HSE06+D3(BJ) run on C₁₂H₁₆CdN₂S₈ (C2/m, no. 12) finished: calculated direct gap Eg,dir = 2.411 eV
N12-SX run on InSbS₃ (P3m1, no. 156) finished: calculated direct gap Eg,dir = 1.480 eV